DFT results

compound & system & method & remark & Si IAO charge (ground state) [e] \\
\hline
Si(001) with an overlayer of SiO$_2$ (model 3) & Si atom (bonded to 4 Si at 2.35 to 2.48 Å; 2.2 Å from the defect's centre; 7.6 Å into the Si from the interface) at a Si vacancy (charge -1; spin moment 1 μB; 8.8 Å into the Si from the interface) in a stack & HSE06 & one small model of the interface; atoms move off their sites & -0.05 \\